According to RPBE//rev-vdW-DF2, the reaction IrCl3* + Zn* → IrCl2* + ZnCl* on Ir(111) (remark: the saddle is only one stage's, and another may be higher; DFT didn't follow the whole path) has an activation energy relative to the separately adsorbed reactants of 0.12 eV.